DFT results

tetragonal Sr2Pd4Zn3Al in P-4m2, In(Al), on 1 of 4 sublattice sites by r2SCAN => DOS within ~0.4 eV of EF 0.395 states/eV per atom
BaPtSi3 in I4mm, Ag substituting for Pt, 1 in 5 by HSE06 => DOS within ~0.4 eV of EF 0.278 states/eV per atom
orthorhombic SrCuO2, Hf(Cu), on 1 of 8 sublattice sites by PBEsol => DOS within ~0.4 eV of EF 0.296 states/eV per atom
monoclinic IrCo5 in Cm, neutral V(Co) (site 2 of 5), 36-atom supercell by PBEsol => DOS within ~0.4 eV of EF 1.157 states/eV per atom, spin polarization P close to the Fermi level -24.32 %, total spin magnetic moment of the cell 47.98 μB, largest on-site spin moment 1.830 μB
tetragonal Hf3TiN4 in P4/mmm, C(N) (next to 2 Hf and 4 Ti), on 1 of 16 sublattice sites by PBEsol+U => DOS within ~0.4 eV of EF 0.332 states/eV per atom
monoclinic Hf3V8Mo in Cm, neutral Vac(Hf) (next to 3 Hf, 1 Mo and 12 V), 36-atom supercell by r2SCAN+SOC => DOS within ~0.4 eV of EF 1.304 states/eV per atom
hexagonal UFe3B2 in P6/mmm, neutral V(Fe), 36-atom supercell by r2SCAN => DOS within ~0.4 eV of EF 0.638 states/eV per atom
orthorhombic TiNbMo6 in Amm2, neutral Ti(Nb), 32-atom supercell by r2SCAN+SOC => DOS within ~0.4 eV of EF 0.664 states/eV per atom
tetragonal NbPd6Cu in P4/mmm by optB88-vdW => DOS within ~0.4 eV of EF 0.751 states/eV per atom
trigonal Zr2CN in P3m1, neutral V(Zr) (site 3 of 6), 36-atom supercell by LDA => DOS within ~0.4 eV of EF 0.232 states/eV per atom
rhombohedral Hf3Zr4TiN8 in R-3m, S(N) (next to 3 Hf and 3 Zr), on 1 of 16 sublattice sites by HISS => DOS within ~0.4 eV of EF 0.279 states/eV per atom
tetragonal TiCoPtAl in I-4m2, neutral V(Pt), 32-atom supercell by AM05 => DOS within ~0.4 eV of EF 0.500 states/eV per atom
orthorhombic Ni2AgIn3 in Cmmm, Au(Ag), on 1 of 6 sublattice sites by r2SCAN+rVV10 => DOS within ~0.4 eV of EF 0.435 states/eV per atom
CuPtSb in F-43m by HISS => DOS within ~0.4 eV of EF 0.369 states/eV per atom
FePd2Au in P4/mmm, neutral O interstitial, 32-atom cell by r2SCAN => DOS within ~0.4 eV of EF 0.581 states/eV per atom, spin polarization P close to the Fermi level -56.97 %, total spin magnetic moment of the cell 30.9 μB, largest on-site spin moment 3.305 μB
L12 TiPd3, Ta(Ti), on 1 of 8 sublattice sites by r2SCAN (remark: doubtful) => DOS within ~0.4 eV of EF 0.996 states/eV per atom